First-principles data

HSE06 on r²SCAN geometries run on a-InGaZnO₄ model prepared by cooling at 270 K/ps, In atom (neighbours O at 2.02, 2.09, 2.11, 2.17 and 2.22 Å; nearest metal Zn at 3.04 Å; 4.54 Å from the defect) at interstitial H (charge 0; as H on metal; nearest metals Zn at 1.7 Å, Zn at 1.9 Å, In at 2.7 Å, Ga at 2.9 Å and Ga at 3.1 Å) (remark: a learned potential made the glass; the structure isn't a minimum in HSE06; this method's Ga and In couplings were 30 to 70% too small in two measured radicals; the isotropic part lacks core polarization; this form is never the stable one in HSE06) finished: isotropic part of the ¹¹⁵In hyperfine tensor = -30.0 MHz, ¹¹⁵In hyperfine interaction along the principal axis of weakest coupling = -28.0 MHz, intermediate-magnitude principal value of the ¹¹⁵In hyperfine tensor = -30.7 MHz, largest-magnitude principal value of the ¹¹⁵In hyperfine tensor = -31.4 MHz